Simulation summary

formula, space group, case, method, result, measured
Ni2Cu7Sn3, P3m1, -, OFR2, average DOS within approximately ±0.4 eV of the Fermi level 0.324 states/eV per atom, -
Zr2MnS4, Fd-3m, opposite spins on successive (001) layers, SCAN+rVV10, average DOS within approximately ±0.4 eV of the Fermi level 0.468 states/eV per atom; maximum site-projected spin moment 4.072 μB, -
Mg3HfIr8, P3m1, constrained to the Mg3HfCo8 lattice, vdW-DF, average DOS within approximately ±0.4 eV of the Fermi level 0.433 states/eV per atom, -
ScNi3Ga2, P63/mmc, [0001] axis strained uniaxially by -3%, DFT-LDA, average DOS within approximately ±0.4 eV of the Fermi level 0.509 states/eV per atom, -
Pb3Nb2SnO9, P-3m1, -, r2SCAN+rVV10, average DOS within approximately ±0.4 eV of the Fermi level 0.348 states/eV per atom, -
TaNb2MoS8, Pmm2, [100] axis strained uniaxially by -0.5%, HSE06+D3(BJ), average DOS within approximately ±0.4 eV of the Fermi level 0.362 states/eV per atom, -
HfO3, R-3m, -, r2SCAN meta-GGA, average DOS within approximately ±0.4 eV of the Fermi level 1.149 states/eV per atom, -
Pt2Ni, Immm, FM, r2SCAN meta-GGA, average DOS within approximately ±0.4 eV of the Fermi level 1.101 states/eV per atom; DOS spin polarization near E_F -48.04 %; maximum site-projected spin moment 0.957 μB, -
PtV2SnS8, P2/m, -, rVV10+SOC, average DOS within approximately ±0.4 eV of the Fermi level 0.539 states/eV per atom; maximum site-projected spin moment 1.153 μB; maximum on-site orbital magnetic moment (absolute value) 0.037 μB, -
Sc7P3, P63mc, -, r2SCAN meta-GGA, average DOS within approximately ±0.4 eV of the Fermi level 0.854 states/eV per atom, -
Mg2CuHg3O6, C2/m, -, PBEsol+SOC, average DOS within approximately ±0.4 eV of the Fermi level 0.243 states/eV per atom; maximum site-projected spin moment 0.594 μB; maximum on-site orbital magnetic moment (absolute value) 0.070 μB, -
Ni2CuAuTe8, C2/m, -, r2SCAN+rVV10, average DOS within approximately ±0.4 eV of the Fermi level 0.530 states/eV per atom, -
CaRuCuSi2, F222, ordered F222 structure, DFT (PBEsol), average DOS within approximately ±0.4 eV of the Fermi level 0.463 states/eV per atom; energy relative to the I-4m2 ordering -29.36 meV/atom, -
ScTiCu4In2, P4/mmm, P4/mmm order with 67% unlike pairs, DFT (PBEsol), average DOS within approximately ±0.4 eV of the Fermi level 0.756 states/eV per atom; energy relative to the P4/mmm ordering with 100% unlike pairs 167.3 meV/atom, -
Hf3FeCo2, P-3m1, "[11-20], [1-100] shear strain component = +2.25%", DFT (PBEsol), average DOS within approximately ±0.4 eV of the Fermi level 0.785 states/eV per atom; DOS spin polarization near E_F 9.00 %; maximum site-projected spin moment 0.828 μB; strain-induced change in total energy 1.610 meV/atom; τ_shear 1.508 GPa, -
Ti6C2O, P42/mnm, -, r2SCAN+rVV10, average DOS within approximately ±0.4 eV of the Fermi level 0.521 states/eV per atom, -
Ti6CrCo5, Cmmm, -, MS1, average DOS within approximately ±0.4 eV of the Fermi level 0.558 states/eV per atom; DOS spin polarization near E_F 47.60 %; maximum site-projected spin moment 1.270 μB, -
NbW3S3Se5, P3m1, -, r2SCAN+rVV10, average DOS within approximately ±0.4 eV of the Fermi level 0.215 states/eV per atom, -
Ta2OsIr2NiZn2, C222, ordered P-4m2 structure, BEEF-vdW, average DOS within approximately ±0.4 eV of the Fermi level 0.449 states/eV per atom, -
Ti8Fe6IrPt, I4/mmm, -2% (110) biaxial strain, HSE06 hybrid DFT, average DOS within approximately ±0.4 eV of the Fermi level 0.396 states/eV per atom; strain-induced change in total energy 13.74 meV/atom; direction-averaged in-plane stress σ_ip (positive for tension) -7.562 GPa, -
Zr2WTi2C5, R-3m, -, BEEF-vdW, average DOS within approximately ±0.4 eV of the Fermi level 0.260 states/eV per atom, -
URh2Si2, Fmmm, +2.25% (110) biaxial strain, DFT (PBEsol), average DOS within approximately ±0.4 eV of the Fermi level 1.561 states/eV per atom; maximum site-projected spin moment 1.777 μB; strain-induced change in total energy 20.95 meV/atom; direction-averaged in-plane stress σ_ip (positive for tension) 8.818 GPa, "unstrained URh2Si2 (ThCr2Si2 type, I4/mmm): ordered moment = 1.95 μB (for U)"
In4Ga3N6Sb, R3m, -, HSE06 hybrid DFT, average DOS within approximately ±0.4 eV of the Fermi level 0.071 states/eV per atom, -
ZnMoF6, I4/mmm, -, r2SCAN meta-GGA, average DOS within approximately ±0.4 eV of the Fermi level 0.515 states/eV per atom; DOS spin polarization near E_F 100 %; maximum site-projected spin moment 1.754 μB, -